Simulation summary

Q: What does HSE06 with spin–orbit coupling give for p-type transport in orthorhombic MgBa2S3 (Pnma, no. 62)?
A: The maximum power factor divided by relaxation time at 300 K with a Seebeck coefficient magnitude of at least 100 μV/K is 5.8 ×10¹⁰ W/(m K² s).

Q: What does HSE06 with spin–orbit coupling give for p-type transport in cubic AlRuFeV (F-43m, no. 216)?
A: The highest power factor normalised by the relaxation time at 300 K is 9.4 ×10¹⁰ W/(m K² s), the highest power factor normalised by the relaxation time at 600 K is 34 ×10¹⁰ W/(m K² s) and the highest power factor normalised by the relaxation time at 900 K is 70 ×10¹⁰ W/(m K² s).

Task: estimate the HSE06 with spin–orbit coupling result for p-type transport in tetragonal C16H24AgKN4O12 (I4/m, no. 87) (remark: The holes are so heavy that they may hop rather than move in bands, which the calculation assumes).
Answer: highest power factor normalised by the relaxation time at 300 K 2.6 ×10¹⁰ W/(m K² s), highest power factor normalised by the relaxation time at 600 K 2.7 ×10¹⁰ W/(m K² s) and highest power factor normalised by the relaxation time at 900 K 3.7 ×10¹⁰ W/(m K² s)

Task: estimate the HSE06 with spin–orbit coupling result for p-type transport in monoclinic SiTe2 (P2_1/c, no. 14).
Answer: maximum power factor divided by relaxation time at 600 K with a Seebeck coefficient magnitude of at least 100 μV/K 22 ×10¹⁰ W/(m K² s)

Task: estimate the HSE06 with spin–orbit coupling result for negative charge carriers (e⁻) in tetragonal Cu2La2O2TeSe (P4mm, no. 99).
Answer: highest power factor normalised by the relaxation time at 300 K 11 ×10¹⁰ W/(m K² s), highest power factor normalised by the relaxation time at 600 K 43 ×10¹⁰ W/(m K² s) and highest power factor normalised by the relaxation time at 900 K 75 ×10¹⁰ W/(m K² s)

Q: What does HSE06 with spin–orbit coupling give for p-type transport in triclinic Ti2Ba5N6 (P-1, no. 2)?
A: The highest power factor normalised by the relaxation time at 600 K is 15 ×10¹⁰ W/(m K² s) and the highest power factor normalised by the relaxation time at 900 K is 15 ×10¹⁰ W/(m K² s).

Task: estimate the HSE06 with spin–orbit coupling result for p-type transport in pseudowollastonite-type SrGeO3 (C2/c, no. 15).
Answer: highest power factor normalised by the relaxation time at 600 K 12 ×10¹⁰ W/(m K² s) and highest power factor normalised by the relaxation time at 900 K 12 ×10¹⁰ W/(m K² s)

Q: What does HSE06 with spin–orbit coupling give for p-type transport in pseudowollastonite-type SrSiO3 (remark: The holes are so heavy that they may hop rather than move in bands, which the calculation assumes)?
A: The highest power factor normalised by the relaxation time at 300 K is 9.1 ×10¹⁰ W/(m K² s).

Q: What does HSE06 with spin–orbit coupling give for negative charge carriers (e⁻) in monoclinic SnTiSr2O6 (C2/m, no. 12)?
A: The maximum power factor divided by relaxation time at 300 K with a Seebeck coefficient magnitude of at least 100 μV/K is 3.1 ×10¹⁰ W/(m K² s).

Q: What does hybrid DFT (HSE06) give for p-type transport in orthorhombic Mo3Al2O12 (Pbcn, no. 60)?
A: The highest power factor normalised by the relaxation time at 300 K is 7.3 ×10¹⁰ W/(m K² s) and the highest power factor normalised by the relaxation time at 600 K is 11 ×10¹⁰ W/(m K² s).

Q: What does r²SCAN with spin–orbit coupling give for negative charge carriers (e⁻) in wadeite (ZrK2Si3O9)?
A: The highest power factor normalised by the relaxation time at 300 K is 9.5 ×10¹⁰ W/(m K² s).

Q: What does r²SCAN with spin–orbit coupling give for negative charge carriers (e⁻) in beta-K2Te2 (remark: The undoped crystal's own electrons and holes change the coefficient by 10 μV/K or more up to 10¹⁸ per cm³ at 900 K, and the second set's often at heavier doping and lower temperature too. Those values hang on the gap, and on giving electrons and holes the same relaxation time. r2SCAN usually makes a gap too narrow. HSE06 gives these bands a gap of 1.19 eV)?
A: The highest power factor normalised by the relaxation time at 600 K is 11 ×10¹⁰ W/(m K² s) and the highest power factor normalised by the relaxation time at 900 K is 21 ×10¹⁰ W/(m K² s).